Computed values

Within r²SCAN ΔSCF on r²SCAN+rVV10 geometries, an In atom (bonded to 3 C, and to N of the surface) of intact adsorbed InMe3 on amorphous Si₃N₄ with areal densities of 4.3 × 10¹⁴ NH₂/cm² and 4.3 × 10¹⁴ NH/cm² (coverage = 0.86/nm2) (remark: its lab check passed, but had no case like this; one small patch, and a learned potential made the glass; the surface is metastable, as it has a lower form; its calibration, in a metal, may not carry over; at best metastable, as a reacted form is lower) is found to have an EB(In 3d5/2) (adsorbate-free surface E_vac = 0, calibrated to one experimental line) of 447.88 eV.